Calculated properties

compound; space group; method; calculated E_gap [eV]
As2Cd2KPZn2; R-3m; DFT-HSE06; 0.91
Al2Ba5Se8; Cmce; DFT-HSE06; 3.16
BiNaO6Y2; R3; DFT-r2SCAN; 2.41
Cl8Fe2KRb; C2/m; DFT-HSE06; 3.66